Simulation summary

At the TPSSh level, tetragonal Ge1 Mg1 Te2 (P4/mmm, No. 123) (remark: doubtful) shows a calculated E_gap of 0.19 eV.